DFT results

Au_ad on free-standing ML TiS3 by r2SCAN+rVV10 (remark: depends on the cell's size; a carrier spreads over the cell; not checked against measurements) -> formation energy for charge state q = 0, with μ_Au from face-centered cubic Au 2.04 eV
CH occupying one selenium site in suspended monolayer GaSe by rev-vdW-DF2 (remark: not checked against measurements) -> formation energy when neutral (from graphite, H2 gas and solid Se) 2.78 eV
Sb_Se in a penta-PdSe2 single layer without substrate by rev-vdW-DF2 (remark: not checked against measurements) -> E_f (q = 0) vs. solid Sb and solid Se 0.78 eV
substitutional Cl at one Se site next to a vacant Se site in the same Se plane of freestanding single-layer 2H-MoSe2 by r2SCAN+rVV10 (remark: a lower bound, as the guest's own compounds aren't counted; not checked against measurements) -> energy of formation when neutral, molybdenum-rich, taking chlorine from Cl2 gas 0.95 eV, energy of formation when neutral, selenium-rich, taking chlorine from Cl2 gas 3.00 eV
CH on Se's site in free-standing monolayer 1T-SnSe2 by rev-vdW-DF2 (remark: a lower bound, as the guest's own compounds aren't counted; not checked against measurements) -> E_f (q = 0), Sn-rich, μ_C from graphite and μ_H from H2 gas 2.57 eV, E_f (q = 0), Se-rich, μ_C from graphite and μ_H from H2 gas 2.98 eV
substrate-free 1L black phosphorus (phosphorene) with one adsorbed Sn atom by rev-vdW-DF2 (remark: not checked against measurements) -> neutral formation energy referenced to α-Sn 1.26 eV
Si atom adsorbed on the surface of a freestanding 1T-HfS2 monolayer by r2SCAN+rVV10 (remark: depends on the cell's size; not checked against measurements) -> formation energy when neutral (from diamond-structure Si) 2.46 eV
Ni_ad on free-standing ML GaTe by r2SCAN+rVV10 (remark: the same atoms are lower as another defect; not checked against measurements) -> formation energy for charge state q = 0, with μ_Ni from face-centered cubic Ni 1.88 eV